DFT results

* CrB-type SrGe [Cmcm], (001) surface, 14.5 Å film: vdW-DF3-opt2 density of states within about 0.2 eV of the Fermi level 0.261 states/eV per atom
* SrInP (100) surface [#129], 10.7-Å-thick slab: r²SCAN density of states within about 0.2 eV of the Fermi level 0.348 states/eV per atom
* UBiTe (100) surface [#129], 6.5-Å-thick slab: vdW-DF2 density of states within about 0.2 eV of the Fermi level 1.190 states/eV per atom, spin polarisation near the Fermi level 78.43 %, largest spin moment on one atom 2.504 μB
* CoTi₂S₄ (010) surface [#12], 6.6-Å-thick slab: vdW-DF density of states within about 0.2 eV of the Fermi level 0.578 states/eV per atom